PBE run on orthorhombic Pb2SnSiGe4 in Amm2, neutral Pb on the Si site, periodic cell with 32 atoms finished: average displacement of first-nearest-neighbor atoms away from the defect site = 0.259 Å, max. displacement of host atoms = 0.283 Å
LDA run on wurtzite ZnO, (10-10) surface, thickness t = 8.5 Å finished: calculated lowest direct bandgap = 1.021 eV [lab value: bulk ZnO (wurtzite, P63mc): band gap = 3.2 eV]
PBE+rVV10L run on tetragonal GaAgS2, (110) surface, thickness t = 7.9 Å (remark: doubtful: it includes the strain energy of another functional's geometry) finished: surface energy = 0.5 J m⁻²
PBE run on tetragonal In2Ni in I4/mcm, (101) surface, thickness t = 4.2 Å finished: nearest-neighbor distance averaged over all atoms = 2.636 Å, height difference between the highest and lowest nuclei in the film = 2.462 Å, shortest interatomic distance d_min = 2.553 Å
r2SCAN run on Ge2SiC in R3m finished: mean density of states in a window of roughly ±0.4 eV centred on E_F = 0.099 states/eV per atom
PBEsol run on monoclinic ZnMg5O6 in C2/m, Cl replacing O (next to 5 Mg and 1 Zn), substituted fraction x = 1/12 finished: calculated max. energy gap near E_F = 2.712 eV, calculated E_gap (HOMO-LUMO) = 0.000 eV
PBE run on orthorhombic ZrHfSi4 in F222 finished: volume per atom = 16 Å³ per atom
LDA run on monoclinic Hf3S3Te2Se in C2/m (remark: doubtful: it includes the strain energy of another functional's geometry) finished: ΔH_f = -1.3 eV/atom